DFT results

| Compound | Symmetry | System | Method | Remark | Result |
|---|---|---|---|---|---|
| Mo(C6H6)(CO)* dissociation into Mo(CO)* and C6H6* on O-precovered Mo(110) (8.0 O/nm²) | - | surface cell area 1.12 nm² | r2SCAN+rVV10//rev-vdW-DF2 | the same calculation in rev-vdW-DF2 missed its lab check on clean surfaces' barriers; the layer rearranges into a higher form than its reference, and a lower one may exist; the barrier may be too high, as the path starts above the reactants' lowest state; only an estimate, as no saddle converged | Ea from the adsorbed reactant 2.20 eV; transition-state energy relative to the separately adsorbed products 1.62 eV |
| gaseous ReBr4 | - | name: rhenium tetrabromide | r2SCAN-D4//ωB97X-D3(BJ) | - | Eel(doublet) − Eel(quartet) 0.23 eV |
| gaseous Si(SiMe3)F2⁺ | - | singlet, cation of: difluoro(trimethylsilyl)silicon | ωB97X-D3(BJ) | - | interatomic distance d(Si-Si) 2.432 Å; Si(center)–F(ligand) distance 1.558 Å; F-Si-F angle (at the central atom) 110 degrees; smallest F-Si-Si angle (at the central atom) 125 degrees; largest F-Si-Si angle (at the central atom) 126 degrees |
| HfCp2Cl2 adsorbed on bare θ-TaN(0001), ending in Ta | - | molecular adsorbate, areal density 1.12 nm⁻² | r2SCAN+rVV10 | this method missed its lab check; partly dissociated, with a bond stretched by over 18%; the surface is metastable, as it has a lower form; at best metastable, as a reacted form is lower in r2SCAN+rVV10 | adsorbate binding energy Eb (more negative = stronger binding) -3.36 eV |
| bare amorphous InGaZnO4 | - | reaction SiH2Cl2 → SiH2Cl* + Cl* (dissociative adsorption), 1.16 nm² cell | r2SCAN+rVV10 | one patch of a glass that a learned potential made | highest occupied level of the slab relative to the vacuum level before the reaction -7.24 eV; energy of the slab's lowest unoccupied state relative to the vacuum level before reaction -5.32 eV; change in the cell's outward dipole (with the products adsorbed, from the surface before the step) 0.03 e Å |
| rutile TiO2 | - | (001) film at -1% biaxial strain, space group P42/mnm, the ideal rutile cell's axes a ≤ b, single domain at 0 K and fixed strain | DFT-LDA | the same calculation in r2SCAN+rVV10 missed its lab check; undoped rutile TiO2 comes out much too soft | ΔD/(ε0 ΔE) normal to the film between E = ±1 MV/cm 230; out-of-plane induced polarization at 1 MV/cm 20.28 μC/cm2; energy stored per unit volume at a through-thickness field of 1 MV/cm 9.55 J/cm³ |
| single Ir-for-Mo substitution 5.0 Å under the terminating Si plane of tetragonal MoSi2(112) | - | - | BEEF-vdW on rescaled rev-vdW-DF2 geometries | the same calculation in rev-vdW-DF2 missed its lab check on pure metals | substitutional formation energy E_form (Ir supplied by solid iridium, Mo removed to solid molybdenum) 0.46 eV |
| Y/Nb co-substituted Pca2₁ ZrO2 (Y on 6.25% of cation sites, Nb on 6.25% of cation sites) | - | fully relaxed (zero stress), one Zr28Y2Nb2O64 SQS realization, single ferroelectric domain, Voigt axes 1 ∥ long lattice vector and 3 ∥ P counted from fluorite | DFT-LDA | not checked against measurements | piezoelectric constant e33 -1.82 C m⁻²; piezoelectric constant e31 -1.30 C m⁻²; piezoelectric constant e32 -1.72 C m⁻²; piezoelectric constant e15 -0.18 C m⁻²; piezoelectric constant e24 0.82 C m⁻² |
| nonpolar orthorhombic Pbcn Hf0.5Zr0.5O2 co-doped with 6.25% Y on the cation sublattice and 3.12% F on the anion sublattice | - | zero pressure, one Hf15Zr15Y2O62F2 SQS | r2SCAN+rVV10 | - | mean qB(Y) 2.28 e; mean qB(Hf) 2.73 e; mean qB(Zr) 2.70 e; mean qB(O) -1.36 e; mean qB(F) -0.82 e |
| cyclo[C(CH3)(SiI3)CHCHCHCH] adsorbate on PtSi(011) with Si termination (axes b < a < c) | - | - | detailed balance with unit sticking on optB88-vdW//rev-vdW-DF2 | the same calculation in rev-vdW-DF2 missed its lab check on binding energies | common logarithm of the desorption rate coefficient k_des in s⁻¹ at 200 °C 0.4; common logarithm of the desorption rate coefficient k_des in s⁻¹ at 300 °C 3.8; common logarithm of the desorption rate coefficient k_des in s⁻¹ at 400 °C 6.1 |
| SiF4 adsorbed on Si-terminated Mo3Si(110) | - | - | rev-vdW-DF2 | - | ΔE_ZPE,ads 0.02 eV; net Bader charge of the adsorbate -0.06 e; work-function difference between the surface with and without the adsorbate, one adsorbate per 1.35 nm² -0.04 eV; highest harmonic wavenumber of the adsorbate 984 cm-1 |
| As1 In1 | - | Br replacing As | DD-RSH-CAM | - | nearest-neighbour Br–In distance, charge state +2 2.90 Å; off-center distance of the Br dopant, charge state +2 0.05 Å |
| the gas-phase dissociative electron attachment e⁻ + GeMeBr → GeBr⁻ + CH3 | - | - | B2GP-PLYP-D3(BJ)//ωB97X-D3(BJ) | not checked against measurements | thermochemical threshold at 0 K 1.31 eV |
| isolated Rb⁰–Te⁰ atom pair | - | lowest electronic state found, head-on collision, vs. center-of-mass energy | scalar-relativistic Hartree-Fock | not checked against measurements | distance of closest approach at 1000 eV 0.697 Å; distance of closest approach at 3000 eV 0.4881 Å |
| the aqueous half-reaction [MoF(OH)3(H2O)2] + e⁻ ⇌ [MoF(OH)3(H2O)2]⁻ | - | - | PBE0-D3(BJ)/SMD//B3LYP-D4 with no outer waters and a literature proton hydration energy | the same calculation in ωB97M-V/SMD missed its lab check; the method's mean absolute error on like measurements is 0.38 V | standard electrode potential relative to the standard hydrogen electrode (SHE) -1.12 V |
| a-Al2O3 (7.2 OH/nm²) | - | reaction WOCl4 → WOCl3* + Cl* (with one of the surface's O pulled off it and onto the W in the product's settled form), 1.11 nm² periodic slab, gas held at 10 Pa | transition-state theory on r2SCAN+rVV10 | this method missed its lab check on sticking probabilities; a higher saddle may lie on the way; includes a surface proton's move; one patch of a glass that a learned potential made; other bonds change too; the product can fall back, so it assumes a further step that takes 1 s; the slab has a lower form; with estimated vibrations | log10 of the site-normalized net reaction rate in s⁻¹ at 150 °C, with competing channels neglected 4.1; log10 of the site-normalized net reaction rate in s⁻¹ at 250 °C, with competing channels neglected 3.9; log10 of the site-normalized net reaction rate in s⁻¹ at 350 °C, with competing channels neglected 2.7; log10 of the site-normalized net reaction rate in s⁻¹ at 450 °C, with competing channels neglected 0.3 |
| Ru at the Σ3(111)[1-10] coherent twin boundary in fcc Cu | - | substituted for Cu, areal solute concentration 1.51 atoms/nm² | r2SCAN + Landauer transport | this method missed its lab check on pure metals' clean boundaries; the solute hardly binds there; the solute's site lies off the boundary plane; may not be converged | excess specific resistance relative to the clean boundary 0.196 fΩ m²; area-normalized resistance 0.221 fΩ m²; ⟨R⟩, average electron reflection probability 19.8 %; area-normalized Landauer conductance 0.8949 ×10¹⁵ S/m² |
| HfZrO4 | Pc | (C_O–Sr_Hf) defect complex, polar orthorhombic phase, alternating Hf and Zr (001) planes, +4 charge state, 3-fold coordinated O site, C1 symmetry | DFT (r2SCAN) | the structure changed as it relaxed | average distance between the defect C atom and 3 neighboring O atoms 1.279 Å; total spin magnetic moment 0 μB |
| freestanding (100)-oriented ZrO2 thin film 6 cation layers thick, cut from the ferroelectric orthorhombic Pca2_1 phase | - | polar axis c, 1×2 cell, bare, doped with 1 Sr for Zr and 1 O vacancy per 51 Å² cell, dopants in the middle layers | PBEsol on r2SCAN+rVV10 geometries | not checked against measurements; the doped film is only metastable | solution energy relative to rock-salt SrO and monoclinic ZrO2 1.064 eV per Sr; magnitude of the dopant-induced change in the vacuum potential step across the slab 0.46 eV |
| SOCl2 adsorbed on the clean NiAl(110) surface | - | molecular adsorbate, areal density 1.08 nm⁻² | rev-vdW-DF2 | the same calculation in r2SCAN+rVV10 missed its lab check; at best metastable, as a reacted form is lower in r2SCAN+rVV10 | adsorbate binding energy Eb (more negative = stronger binding) -0.36 eV |
| clean (111)-oriented platinum surface | - | one impact of a neutral 14.3 eV Xe atom, incident angle 45° (0° = normal), undeflected path 0.70 Å from one Pt and 1.57 Å from a second, both in the topmost layer, sample at 0 K | r2SCAN molecular dynamics | one trajectory, not a mean | maximum Xe penetration depth (measured from the highest target atom, negative above it) -1.55 Å; distance of closest approach between the projectile and any Pt atom 1.96 Å; maximum Pt recoil energy in the slab 6.05 eV |
| Cu2O | Pn-3m | Na migration by the interstitial mechanism, path: the lowest for long-range travel, charge +1 | DFT (PBEsol) | not checked against measurements | minimum eigenvalue of ΔPij = Pij(saddle) − ⟨Pij(ground state)⟩, averaged over orientations, P being the elastic dipole tensor (positive for expansion) -4.0 eV; middle principal value of the elastic dipole difference between the transition state and the orientational average of the ground state, positive for expansion -3.7 eV; largest principal value of the saddle-point elastic dipole tensor relative to the orientationally averaged ground-state dipole tensor (positive for lattice expansion) 1.7 eV |
| La2RhSi3 | P6/mmm | r2SCAN-relaxed structure | LAK + Boltzmann transport with a constant relaxation time | the same calculation in r2SCAN missed its lab check on Hall coefficients for a constant mean free path | ordinary RH at 295 K (H ∥ a, low-field limit, negative if electron-like) -1.85 ×10⁻¹⁰ m³/C; normal Hall coefficient at 295 K in a weak magnetic field parallel to c (negative for n-type conduction) 32.2 ×10⁻¹⁰ m³/C; orientationally averaged weak-field ordinary Hall coefficient at 295 K 9.50 ×10⁻¹⁰ m³/C |
| gas-phase dissociation Al(C5Me5)Me2⁺ → AlMe2 + C5Me5⁺ | - | - | ωB97M-V//ωB97X-D3(BJ) | not checked against measurements | energy of dissociation at 0 K 3.28 eV |
| monoclinic ZrO2 | P21/c | Ge on Zr's site next to interstitial F, charge -1, on the O site with 3 Zr at 2.05 to 2.16 Å, atom: Ge with 5 O at 1.81 to 2.28 Å, part of the defect | DFT (r2SCAN) | - | net Bader charge on Ge in the ground state 2.45 e |
| a Si dangling bond (backed by two O and one Si) near the interface of SiO2 on Si0.75Ge0.25(110) strained to Si | - | 1.4 Å into the amorphous SiO2 from interface 1, total charge 0, reaction: Si-H + H2O → Si-OH + H2 | HISS | one path at one site in one model; not checked against measurements | reactant-state energy measured from the neutral passivated site and a gas-phase H2O molecule at infinite separation -0.29 eV; transition state (TS) energy with the non-interacting neutral passivated defect and H2O gas molecule as the reference 1.59 eV |
| 3C-SiC | - | (O_C–V_Si) defect complex, 3C, q = 0, S = 1, ~C_3v | hybrid DFT (HSE06) | - | net spin magnetization summed over all C sites 1.92 electrons; net spin magnetization summed over all O sites 0.00 electrons; net spin magnetization summed over all Si sites 0.08 electrons |
| Σ11 (113)[1-10] symmetric tilt grain boundary of CaF2-structured CoSi2 with substitutional W on Si sites | - | solute coverage 2.13 atoms/nm² | DFT (r2SCAN) | - | minimum W-Co distance 2.33 Å; minimum W-Si distance 2.59 Å; expansion normal to the boundary relative to the clean boundary 0.04 Å |
| SnNb3S6 | P6322 | r2SCAN-relaxed structure | LAK + Boltzmann transport with a constant relaxation time | the same calculation in r2SCAN missed its lab check on Hall coefficients for a constant mean free path; so anisotropic that a polycrystal's value can lie far from the mean | ordinary RH at 295 K (H ∥ a, low-field limit, negative if electron-like) 4.65 ×10⁻¹⁰ m³/C; normal Hall coefficient at 295 K in a weak magnetic field parallel to c (negative for n-type conduction) 14.2 ×10⁻¹⁰ m³/C; orientationally averaged weak-field ordinary Hall coefficient at 295 K 7.85 ×10⁻¹⁰ m³/C |
| interstitial H in amorphous Ga-Zn-O with an Ga/Zn atomic ratio of 1/5 | - | structure 2, 150 atoms per cell, EF = EC, μ = ½E(H2) | HISS | a learned potential made the glass; the activation energy is too high, to judge by measurements | E_f + Em (lowest formation energy, long-range migration barrier), q = +1 0.83 eV |
| InN | P63mc | TED, Burgers vector b = 1/3⟨11-20⟩, ξ ∥ [0001], glide plane (1-100), most stable core structure found, periodic dipole array, core–core distance 19 Å | LAK on r2SCAN geometries | the same calculation in HSE06 missed its lab check; a filled level lies in the conduction band, which a lone core would probably empty | HOMO position above bulk Ev, bulk bandgap 0.23 eV 0.68 eV; lowest empty electronic level referenced to the bulk Ev (Eg,bulk = 0.23 eV) 0.83 eV |
| Cl⁻ attack on an Al(OH)2(H2O)-OAl(OH)2(H2O) cluster representing Al2O3 with Al–O bond rupture in aqueous medium | - | extra explicit waters: 3, etchant: 1 M, path: new group binds to the metal first | ωB97M-V/SMD//B3LYP-D4 | this method missed its lab check; the metal has fewer neighbors than in many solids, so may react far more easily than its film; the metal may hold too few waters; ωB97M-V's barriers on metals are below measured ones; forms with a further bridge, which can be much lower, were left out | activation free energy at 25 °C (largest rise from the reactants or any earlier minimum) 42.0 kJ mol⁻¹; log10 of the pseudo-first-order Eyring rate constant per bond in s⁻¹ at 25 °C and 1 mol/L etchant 5.4 |